DFT results

[r2SCAN] Fe4NiAl8 in R-3m, No. 166: magnetic moment = 0.0 μB per atom
[r2SCAN] SrCuSi3 in I4mm, No. 107: magnetic moment = 0.0 μB per atom
[r2SCAN] Gd2MoO6 in Ccce, No. 68: magnetic moment = 0.0 μB per atom
[r2SCAN+rVV10] CsNiCl3 in P63/mmc, No. 194: magnetic moment = 0.0 μB per atom
[r2SCAN] VTc in Fd-3m: magnetic moment = 0.0 μB per atom
[r2SCAN] Fe2Ga9 in I4/mmm, No. 139: magnetic moment = 0.0 μB per atom
[r2SCAN+U] CoFeTeO6 in P42nm, No. 102: magnetic moment = 0.1 μB per atom
[PBE] BaVS3 in Cmc21: magnetic moment = 0.1 μB per atom
[r2SCAN] Tl2Mn5Se6 in F222, No. 22: magnetic moment = 0.4 μB per atom
[r2SCAN] Ni3O4 in Cmmm: magnetic moment = 0.0 μB per atom
[HSE06] Li5CuSe3 in Imm2, No. 44: magnetic moment = 0.0 μB per atom
[PBE] CuAlF6 in P21/c, No. 14: magnetic moment = 0.0 μB per atom
[r2SCAN] TaCrP in Pnma, No. 62: magnetic moment = 0.6 μB per atom
[PBE] Ca2Ir9B6 in R-3m: magnetic moment = 0.0 μB per atom
[r2SCAN] CsCuSe3 in P-1: magnetic moment = 0.0 μB per atom
[r2SCAN] BaSrNF in R3m, No. 160: magnetic moment = 0.0 μB per atom